Calculated properties

Formula, Space group, Theory, Formation enthalpy [eV/atom]
CsZnBAsPO8, P1, DFT-LDA, -2.26